Computed values

Calculations on hexagonal TiB₂(10-11) on cubic FeNi₃(110) with r2SCAN+rVV10 yield a work of separation of 4.05 J/m², a shortest distance across of 1.87 Å and a contact potential of 0.15 eV.
With r2SCAN+rVV10, we obtain for an Ag(111) coating on Ta₂Si(101) a work of separation of 2.60 J/m², a work of adhesion (at most twice the metal's surface energy) of 2.48 J/m², a contact angle of 0 degrees and a spacing of 2.16 Å.
With r2SCAN+rVV10, we obtain for trigonal Pr₂O₂S(01-11) on rhombohedral RbHoSe₂(10-11) a work of separation of 0.97 J/m², a shortest distance across of 2.20 Å and an interface dipole of 0.30 eV.
Calculations on P6/mmm AlB2(0001) on P63/mmc Co(0001) with r2SCAN+rVV10 yield a work of separation of 3.89 J/m², a shortest distance across of 2.01 Å and a contact potential of 0.83 eV.
With r2SCAN+rVV10, we obtain for P42/mnm TiO2(100) on I41/amd Mg2NF(001) a work of separation of 1.14 J/m², a shortest distance across of 1.86 Å and an interface dipole of 1.79 eV.
Calculations on Fd-3m C(100) on P4/mmm TlAlF4(001) with r2SCAN+rVV10 yield a work of separation of 0.29 J/m², a shortest distance across of 3.12 Å and an interface dipole of 0.55 eV.
Calculations on a Cu(001) coating on Ta-terminated tungsten carbide-structured TaN(10−11) with r2SCAN+rVV10 yield a work of separation of 3.65 J/m², a work of adhesion (at most twice the metal's surface energy) of 3.65 J/m², a contact angle of 36 degrees and a spacing of 2.23 Å.
With r2SCAN+rVV10, we obtain for tetragonal Ni₂B(101) on hexagonal MoP(10-10) a work of separation of 3.55 J/m², a shortest distance across of 1.98 Å and a contact potential of -0.39 eV.
Calculations on Sb(0001) on B-ended HfB2(0001) (aluminium diboride structure) with r2SCAN+rVV10 yield a work of separation of 1.50 J/m², a contact angle of 0 degrees and a spacing of 2.18 Å.
With r2SCAN+rVV10, we obtain for orthorhombic YScO₃(100) on cubic ScPtSb(110) a work of separation of 1.29 J/m², a shortest distance across of 2.01 Å and an interface dipole of -0.39 eV.
Calculations on CuAu(101) on Re-ended ReB2(0001) (rhenium diboride structure) with r2SCAN+rVV10 yield a work of separation of 3.68 J/m², a work of adhesion (at most twice the metal's surface energy) of 2.81 J/m², a contact angle of 0 degrees and a spacing of 2.22 Å.
Calculations on orthorhombic In₄Se₃(010) on orthorhombic SiSe₂(010) with r2SCAN+rVV10 yield a work of separation of 0.19 J/m², a shortest distance across of 3.32 Å and an interface dipole of 0.25 eV.
Calculations on orthorhombic Sb₂S₃(100) on orthorhombic Sr₂Ta₂O₇(010) with r2SCAN+rVV10 yield a work of separation of 0.41 J/m², a shortest distance across of 2.52 Å and an interface dipole of -0.02 eV.
Calculations on hexagonal CdSe(11-20) on cubic MgS(100) with r2SCAN+rVV10 yield a work of separation of 0.37 J/m², a shortest distance across of 2.77 Å and an interface dipole of 0.43 eV.
With r2SCAN+rVV10, we obtain for a Rh(111) coating on zinc blende-structured SiC(110) (remark: this method failed its lab check) a work of separation of 3.91 J/m², a work of adhesion (at most twice the metal's surface energy) of 3.91 J/m² and a contact angle of 62 degrees.
Calculations on Pnma Pt2Ge3(100) on P-3m1 MgAl2C2(10-11) with r2SCAN+rVV10 (remark: this method failed a lab check: work of separation) yield a work of separation of 2.15 J/m².
With r2SCAN+rVV10, we obtain for Fm-3m SnTe(100) on P-4m2 AlInAs2(100) [zincblende (110)] a work of separation of 0.54 J/m², a shortest distance across of 2.64 Å and an interface dipole of -0.49 eV.
With r2SCAN+rVV10, we obtain for cubic CoS₂(100) on orthorhombic Ca₃Ti₂O₇(100) (remark: this method failed a lab check: work of separation) a work of separation of 0.63 J/m².
Calculations on cubic AuZn(100) on tetragonal TiAlN₂(001) [rock salt (100)] with r2SCAN+rVV10 yield a work of separation of 2.01 J/m², a shortest distance across of 2.70 Å and a contact potential of 3.24 eV.
With r2SCAN+rVV10, we obtain for a stack of two Ta₃IrSe₈ monolayers (remark: this method failed a lab check: work of separation) a work of separation of 0.337 J/m².
Calculations on P63/mmc WS2(0001) on C2/c Nb2O5(100) with r2SCAN+rVV10 yield a work of separation of 0.39 J/m², a shortest distance across of 2.99 Å and an interface dipole of -0.31 eV.
With r2SCAN+rVV10, we obtain for P-3m1 HfS2(0001) on P-4m2 CdZnTe2(112) [zincblende (110)] a work of separation of 0.19 J/m², a shortest distance across of 3.54 Å and an interface dipole of 0.11 eV.
With r2SCAN+rVV10, we obtain for orthorhombic Y₃GaO₆(110) on tetragonal BaO₂(110) a work of separation of 0.92 J/m², a shortest distance across of 2.32 Å and an interface dipole of 0.91 eV.
Calculations on a CuPd(110) coating on diamond-structured C(111) with r2SCAN+rVV10 (remark: this method failed its lab check) yield a work of separation of 1.93 J/m², a work of adhesion (at most twice the metal's surface energy) of 1.93 J/m² and a contact angle of 90 degrees.